crystal	functional	remark	result
cubic CoSi (100)/cubic CsPbBr3 (100)	r2SCAN+rVV10 with HSE06 band edges	this method failed a lab check: a barrier's change between two metals on one substrate	hole barrier 0.87 eV
interface of Ba0.5Ca0.5Sn0.25Ti0.75O3 with BaTiO3 grown on BaTiO3(001)	a dielectric-dependent hybrid with spin–orbit coupling	-	hole barrier from the first layer into the second -0.371 eV; computed first layer's gap 3.654 eV; computed second layer's gap 3.187 eV
NiAl (110) in contact with W-terminated CuAl2-type W2B (001)	r2SCAN+rVV10	-	work of separation 4.42 J/m²; work of adhesion (at most twice the metal's surface energy) 4.00 J/m²; contact angle 0 degrees; spacing 2.19 Å
a-TaYO4/GaN interface	r2SCAN with hybrid band edges	a learned potential made the glass	hole barrier 1.154 eV